Computed values

ωB97M-V//r²SCAN+rVV10 predicts that tricarbonyl(2,3-dimethylbutadiene)ruthenium adsorbed on a full inhibitor layer of (dimethylamino)trimethylsilane (bound by SiMe3(NMe2) + H* → SiC3H9* + C2H7N; 2.8 per nm²), less one molecule per cell, on OH-terminated amorphous SiO2 (4.1 OH nm⁻²) (1.45 nm² supercell) (remark: not checked against measurements; one patch of a glass that a learned potential made; the slab has a lower form) has a ΔE_ads for the molecularly adsorbed state (negative = stable) of -0.72 eV.